Simulation summary

formula, case, theory, remark, net Ni atom uptake per ALD cycle at 400 °C [atoms/nm²], net Si atom uptake per ALD cycle at 400 °C [atoms/nm²]
"thermal ALD of NiSi on Ni/Si-terminated NiSi(111) from Ni(iPr-dad)2, then SiH3Cl", "doses: 10 Pa for 2 s then 100 Pa for 10 s, with 5 s purges, iPr-dad: 1,4-diisopropyl-1,4-diazabutadiene", a mean-field microkinetic model on rev-vdW-DF2 (worse than guessing on published processes), "this model missed its lab check; growth from the precursor alone may be false; the model has no sink for the precursor's carbon, so any that stays limits growth; no growth of NiSi, with solid SiC favoured; that may be false, as this functional puts deposition too far uphill", 0.00, 0.00